Calculated properties

[r2SCAN] Ag4 Hg1 P12 [P21/c]: magnetic moment per atom = 0.00 μ_B/atom